{"compound": "LaRh4Ir2 intermetallic", "space_group": "I4/mmm", "method": "DFT (r2SCAN)", "width of the hyperbolic region [eV]": 0.00, "average imaginary part of the interband relative permittivity (800–2500 nm)": 58}
{"compound": "Y6C2AsS3", "space_group": "C2/m", "method": "DFT (r2SCAN)", "width of the hyperbolic region [eV]": 0.00, "average imaginary part of the interband relative permittivity (800–2500 nm)": 0.85}
{"compound": "BaSrHg4 intermetallic", "space_group": "P6/mmm", "method": "DFT (r2SCAN)", "width of the hyperbolic region [eV]": 0.00, "average imaginary part of the interband relative permittivity (800–2500 nm)": 29}
{"compound": "Ba2Hg intermetallic", "space_group": "I4/mmm", "method": "r²SCAN+rVV10", "width of the hyperbolic region [eV]": 0.00, "average imaginary part of the interband relative permittivity (800–2500 nm)": 22}
{"compound": "palladium telluride (PdTe5)", "space_group": "P2/m", "method": "r²SCAN+rVV10", "width of the hyperbolic region [eV]": 0.18, "average imaginary part of the interband relative permittivity (800–2500 nm)": 65}
{"compound": "Ca2Rh4ZnSn3 intermetallic", "space_group": "P-4m2", "method": "DFT (r2SCAN)", "width of the hyperbolic region [eV]": 0.00, "average imaginary part of the interband relative permittivity (800–2500 nm)": 39}
{"compound": "Pd8As2S", "space_group": "C2/m", "method": "DFT (r2SCAN)", "width of the hyperbolic region [eV]": 0.00, "average imaginary part of the interband relative permittivity (800–2500 nm)": 37}
{"compound": "Ba2Au4Zn3Al intermetallic", "space_group": "P-4m2", "method": "DFT (r2SCAN)", "width of the hyperbolic region [eV]": 0.00, "average imaginary part of the interband relative permittivity (800–2500 nm)": 42}
{"compound": "Sc2GaSn3 intermetallic", "space_group": "I41/amd", "method": "DFT (r2SCAN)", "width of the hyperbolic region [eV]": 0.00, "average imaginary part of the interband relative permittivity (800–2500 nm)": 50}
{"compound": "Ca2Cu2Ga3 intermetallic", "space_group": "C2/m", "method": "DFT (r2SCAN)", "width of the hyperbolic region [eV]": 0.00, "average imaginary part of the interband relative permittivity (800–2500 nm)": 34}
{"compound": "Ca3Au4Ga4 intermetallic", "space_group": "Immm", "method": "DFT (r2SCAN)", "width of the hyperbolic region [eV]": 0.00, "average imaginary part of the interband relative permittivity (800–2500 nm)": 42}
{"compound": "ScHf3Mo8 intermetallic", "space_group": "R3m", "method": "DFT (r2SCAN)", "width of the hyperbolic region [eV]": 0.00, "average imaginary part of the interband relative permittivity (800–2500 nm)": 43}
{"compound": "Sc2NiRh intermetallic", "space_group": "P4/mmm", "method": "DFT (r2SCAN)", "width of the hyperbolic region [eV]": 0.00, "average imaginary part of the interband relative permittivity (800–2500 nm)": 24}
{"compound": "Ti6Nb5Pt", "space_group": "Immm", "method": "DFT (r2SCAN)", "width of the hyperbolic region [eV]": 0.00, "average imaginary part of the interband relative permittivity (800–2500 nm)": 53}
{"compound": "Sc6NiPd5 intermetallic", "space_group": "Immm", "method": "DFT (r2SCAN)", "width of the hyperbolic region [eV]": 0.00, "average imaginary part of the interband relative permittivity (800–2500 nm)": 10}
{"compound": "La2Mg4RuPd intermetallic", "space_group": "Amm2", "method": "DFT (r2SCAN)", "width of the hyperbolic region [eV]": 0.00, "average imaginary part of the interband relative permittivity (800–2500 nm)": 35}
{"compound": "AgCu2TeS", "space_group": "P21/m", "method": "DFT (r2SCAN)", "width of the hyperbolic region [eV]": 0.00, "average imaginary part of the interband relative permittivity (800–2500 nm)": 15}
{"compound": "PdAg2Zn6 intermetallic", "space_group": "P-62m", "method": "DFT (r2SCAN)", "width of the hyperbolic region [eV]": 0.00, "average imaginary part of the interband relative permittivity (800–2500 nm)": 31}
{"compound": "SrMg6Ag6", "space_group": "Immm", "method": "DFT (r2SCAN)", "width of the hyperbolic region [eV]": 0.00, "average imaginary part of the interband relative permittivity (800–2500 nm)": 46}
{"compound": "TiNbPd14 intermetallic", "space_group": "P4/mmm", "method": "DFT (r2SCAN)", "width of the hyperbolic region [eV]": 0.00, "average imaginary part of the interband relative permittivity (800–2500 nm)": 44}
{"compound": "ZrAu2Zn8", "space_group": "Immm", "method": "DFT (r2SCAN)", "width of the hyperbolic region [eV]": 0.00, "average imaginary part of the interband relative permittivity (800–2500 nm)": 45}
{"compound": "Ti8RhPd3 intermetallic", "space_group": "P4/mmm", "method": "DFT (r2SCAN)", "width of the hyperbolic region [eV]": 0.00, "average imaginary part of the interband relative permittivity (800–2500 nm)": 40}
{"compound": "magnesium tantalum nitride (MgTaN2)", "space_group": "I41/amd", "method": "DFT (r2SCAN)", "width of the hyperbolic region [eV]": 1.25, "average imaginary part of the interband relative permittivity (800–2500 nm)": 2.9}
{"compound": "Ba2Pt4ZnGa3", "space_group": "P-4m2", "method": "DFT (r2SCAN)", "width of the hyperbolic region [eV]": 0.00, "average imaginary part of the interband relative permittivity (800–2500 nm)": 34}